Formula & Space group & Theory & Result \\
\hline
Ni$_9$Fe$_2$Nb & P4/mmm, no. 123 & r2SCAN meta-GGA & shortest Fe–Ni bond length 2.47 Å; first-neighbor distance r(Ni–Ni) 2.49 Å; shortest Nb–Ni bond length 2.52 Å \\
Mn$_4$MoV$_3$ & Pmmm, no. 47 & r2SCAN meta-GGA & shortest V–Mn bond length 2.59 Å; shortest Mo–Mn bond length 2.61 Å \\
Ni$_3$CoAs$_2$ & Ibam, no. 72 & r2SCAN meta-GGA & shortest Ni–As bond length 2.28 Å; shortest Co–As bond length 2.32 Å \\
Ca2ScRhO6 & P21/c & r2SCAN meta-GGA & shortest Rh–O bond length 1.95 Å; shortest Sc–O bond length 2.07 Å; shortest Ca–O bond length 2.33 Å \\
K$_2$N$_2$SO$_5$ & Pnma, no. 62 & r2SCAN meta-GGA & shortest N–O bond length 1.28 Å; first-neighbor distance r(N–N) 1.29 Å; shortest S–O bond length 1.45 Å; shortest K–O bond length 2.83 Å \\
VRb$_2$OF$_4$ & Pna2$_1$, no. 33 & r2SCAN+U & shortest V–O bond length 1.61 Å; shortest V–F bond length 1.90 Å; shortest Rb–F bond length 2.80 Å \\
SnInSr$_2$ & P4/mmm, no. 123 & r2SCAN meta-GGA & shortest Sr–In bond length 3.51 Å; shortest Sr–Sn bond length 3.51 Å \\
UTlSe$_2$F & P2$_1$/m, no. 11 & r2SCAN+rVV10 & shortest U–F bond length 2.08 Å; shortest U–Se bond length 2.81 Å; shortest Tl–F bond length 2.89 Å \\